Computed values

Task: estimate the GGA-PBE result for YMn6Sn5Ge in P-6m2.
Answer: magnetic moment 1.0 μB/atom